Computed values

Formula	Case	Method	Remark	Shortest W-W bond distance [angstrom]	Longest W-W bond distance [angstrom]	Substrate–adsorbate bond distance d(W–C) [angstrom]	Substrate–adsorbate bond distance d(W–Co) [angstrom]
clean W(110) surface	surface W atom (bonded to 10 W, and to C and Co of the adsorbate; level with the adsorbate-free surface's top heavy atom) beside the adsorbed product of the step CCTBA → CO* + C11H10Co2O5* (CCTBA dissociates at its Co-C bond), coverage 0.88 per nm²	r2SCAN+rVV10	the product may have lower forms	2.62	3.27	2.05	2.68